First-principles data

MoCl₂ (Cmce, #64)
functional: r2SCAN+U+rVV10
calculated least direct gap: 2.99 eV